{"formula": "vanadium niobium tantalum carbide (V2NbTa2C5)", "sg": "R3m, #160", "case": "neutral niobium antisite on the tantalum site (Nb_Ta) (site 2 of 2), 40-atom cell, from the pure elements", "xc": "SCAN+rVV10", "remark": "doubtful: it includes the strain energy of another functional's geometry", "E_f [eV]": -0.07}
{"formula": "K2TaSnO6", "sg": "Fm-3m", "case": "neutral O vacancy, 30-atom cell", "xc": "mBEEF", "density of states within about 0.4 eV of the Fermi energy [states/eV per atom]": 0.387}
{"formula": "Ag-Cu-Al compound Ag2Cu2Al3", "sg": "R3m, #160", "case": "neutral silver monovacancy (VAg) (next to 9 Ag and 3 Cu), 28-atom cell", "xc": "MS-PBEl", "density of states within about 0.4 eV of the Fermi energy [states/eV per atom]": 0.294}
{"formula": "aluminum selenide (Al5Se8)", "case": "film with its surfaces parallel to the (001) planes, about 10 Å thick, with Te for the outermost Se", "xc": "HSE06", "calculated energy band gap [eV]": 0.00}
{"formula": "magnesium titanium indium carbide (MgTi4InC2)", "sg": "P-6m2, #187", "xc": "AM05", "density of states within about 0.4 eV of the Fermi energy [states/eV per atom]": 0.600}
{"formula": "SbSe", "sg": "C2/m, #12", "case": "neutral interstitial selenium (Se_i), 36-atom cell, Sb-rich", "xc": "HSE06+D3(BJ)", "remark": "doubtful: it includes the strain energy of another functional's geometry", "E_f [eV]": 0.48}
{"formula": "W-Mo-Ru compound WMoRu6", "sg": "P-3m1, #164", "case": "neutral molybdenum antisite on the tungsten site (MoW), 48-atom cell", "xc": "r2SCAN", "density of states within about 0.4 eV of the Fermi energy [states/eV per atom]": 0.974}
{"formula": "yttrium scandium germanide (YScGe2)", "sg": "Pmc21, #26", "case": "(110) surface plane, 9.4 Å film", "xc": "r2SCAN+SOC", "remark": "doubtful: it includes the strain energy of another functional's geometry", "surface energy [J/m^2]": 1.31}
{"formula": "PbSnSTe", "sg": "Cm, #8", "xc": "PBEsol", "Hill-averaged shear modulus G_H [GPa]": 23.33, "modulus of elasticity (Hill average) [GPa]": 58.27, "isotropic Poisson ratio (VRH)": 0.249, "polycrystalline longitudinal sound velocity [km/s]": 3.136, "polycrystalline shear wave velocity [km/s]": 1.814}
{"formula": "Mg-Nb-Co compound MgNbCo2", "case": "film with its surfaces parallel to the (110) planes, about 9 Å thick", "xc": "PBEsol", "unit-cell edge length a [Å]": 4.277, "lattice constant b [Å]": 6.083, "mean nearest-neighbour (NN) spacing [Å]": 2.485, "thickness between the outermost atoms [Å]": 6.786}
{"formula": "Ga3NAsSb", "sg": "Imm2", "case": "(010) surface, 5.9 Å film", "xc": "MS-PBEl", "remark": "doubtful: it includes the strain energy of another functional's geometry", "surface energy [J/m^2]": 0.41}
{"formula": "Ni5GeAs2", "sg": "Immm", "case": "(001) surface, 16.8 Å film", "xc": "PBEsol", "WF [eV]": 4.95}
{"formula": "Ga2Al2BAs5", "sg": "R3m, #160", "case": "(11-20) surface plane, 3.9 Å film", "xc": "HSE06", "mean nearest-neighbour (NN) spacing [Å]": 2.269, "extent of the slab's atomic coordinates along the surface normal [Å]": 2.627, "shortest interatomic contact [Å]": 1.973}
{"formula": "Fr5Br4I", "sg": "Immm, #71", "case": "(100) surface plane, 7.9 Å film", "xc": "PBEsol", "E_vac − E_VBM [eV]": 5.12}
{"formula": "Pt-Au-Ag compound PtAu4Ag4", "sg": "I4/mmm, #139", "case": "(001) surface plane, 6.2 Å film", "xc": "HSE06", "remark": "doubtful: the k-mesh, or the interpolation on it, may be too coarse", "density of states within about 0.2 eV of the Fermi energy [states/eV per atom]": 0.281}
{"formula": "lanthanum nickel oxide (La2Ni2O5)", "sg": "P42/m, #84", "xc": "r2SCAN", "Hill-averaged shear modulus G_H [GPa]": 62.99, "modulus of elasticity (Hill average) [GPa]": 165.3, "elastic modulus C11 [GPa]": 226.1, "elastic modulus C12 [GPa]": 110.0, "elastic modulus C13 [GPa]": 84.53, "elastic modulus C33 [GPa]": 314.1}
{"formula": "Co-Pt-Ni compound Co4Pt5Ni4", "sg": "I4/m, #87", "case": "(100) surface plane, 9.4 Å film", "xc": "PBEsol", "density of states within about 0.2 eV of the Fermi energy [states/eV per atom]": 1.433, "spin polarisation of the electronic states near the Fermi level [%]": -64.36, "largest local magnetic moment (spin contribution) [Bohr magnetons]": 2.123}
{"formula": "Pt2SnBi", "sg": "P-6m2", "case": "(11-20) surface, 6.4 Å film", "xc": "r2SCAN", "surface energy [J/m^2]": 0.89}
{"formula": "Ca-Mg-Cu compound CaMg2Cu4", "sg": "I4/mmm, #139", "case": "(100) surface plane, 9.9 Å film", "xc": "r2SCAN", "WF [eV]": 3.99}
{"formula": "calcium tin selenide (CaSn2Se3)", "sg": "C2/m, #12", "case": "scandium dopant on a calcium site (ScCa), 1 in 5", "xc": "PBEsol", "unit-cell edge length a [Å]": 7.221, "lattice constant b [Å]": 12.64, "c-axis length [Å]": 4.173, "average bond length at the dopant site (6 nearest neighbors) [Å]": 2.763, "relative variation of the volume per atom [%]": -0.968}
{"formula": "tungsten platinum germanide (WPt2Ge3)", "sg": "Pmc21, #26", "xc": "r2SCAN", "density of states within about 0.4 eV of the Fermi energy [states/eV per atom]": 0.220}
{"formula": "alpha-PbCl2-type manganese difluoride", "case": "(010) surface plane, 10.5 Å film", "xc": "HSE06", "remark": "not the ground state; doubtful: the cells may differ in a second way, such as a distortion that only some of them made, so their differences needn't come from the stated change", "calculated energy band gap [eV]": 4.15, "observed": "bulk MnF2 (phase not stated): band gap = 9.9 eV (polymorph uncertain)"}
{"formula": "Cd5S2Se3", "sg": "Cm, #8", "xc": "r2SCAN", "unit-cell edge length a [Å]": 7.384, "lattice constant b [Å]": 4.263, "c-axis length [Å]": 17.59}
{"formula": "lithium rhenium bromide (Li2ReBr6)", "sg": "P-31m, #162", "case": "ultrathin sheet, 1 layer", "xc": "r2SCAN+rVV10", "remark": "not the ground state", "magnetic moment [Bohr magnetons per atom]": 0.33}
{"formula": "barium ruthenium indium oxide (Ba2RuInO6)", "sg": "Fm-3m, #225", "case": "tin dopant on an indium site (SnIn), 1 in 4", "xc": "PBE0", "remark": "not the ground state; doubtful: the moment doesn't fit the electron count, so bands are partly filled on this k-mesh", "calculated max. energy gap near E_F [eV]": 1.924, "calculated energy separation between the highest filled and lowest empty states [eV]": 0.000, "net μ_spin per cell [Bohr magnetons]": 11.25, "largest local magnetic moment (spin contribution) [Bohr magnetons]": 2.104}
{"formula": "TiCl2", "case": "Zr substituting for Ti in a sheet, 1 in 12", "xc": "rMS-RPBEl", "electron affinity χ [eV]": 3.05}
{"formula": "KLiO", "sg": "Cmce", "case": "(010) surface, 9.5 Å film", "xc": "r2SCAN", "E_vac − E_VBM [eV]": 4.02}
{"formula": "Pb5CdS6", "sg": "P-3m1", "xc": "PBEsol", "Debye temperature Θ_D from the average sound velocity [K]": 219.3}
{"formula": "Ba2CuWO6", "sg": "I4/mmm", "case": "neutral O vacancy (5-fold site), 30-atom cell", "xc": "r2SCAN", "displacement d_max of the most displaced host atom [Å]": 0.292}
{"formula": "Ag2TeO3", "sg": "P21/c", "case": "(001) surface, 7.2 Å film", "xc": "MS1", "electron affinity χ [eV]": 3.19}
{"formula": "SrCaNI", "sg": "R-3m, #166", "case": "(11-20) surface plane, 5.8 Å film", "xc": "HSE06", "mean nearest-neighbour (NN) spacing [Å]": 2.600, "extent of the slab's atomic coordinates along the surface normal [Å]": 5.199, "shortest interatomic contact [Å]": 2.200}
{"formula": "fcc aluminum", "case": "substitutional tantalum (TaAl), 6.25% Ta", "xc": "r2SCAN", "density of states within about 0.4 eV of the Fermi energy [states/eV per atom]": 0.420}